DFT results

Calculations on a Si₂Ge≡Si• centre near the HfO$_{2}$/SiO$_{2}$/Si$_{0.75}$Ge$_{0.25}$(001) interface, Si$_{0.75}$Ge$_{0.25}$ pseudomorphically strained to Si (0.4 Å into the Si0.75Ge0.25 from interface 1, the upper (001) face of Si0.75Ge0.25 against SiO2, total charge 0, reaction: Si• + H2 → Si-H + H) with HISS (remark: one path at one site in one model; the released atom ends up bonded, not free; the same calculation in HSE06 missed its lab check) yield a forward barrier of 1.33 eV.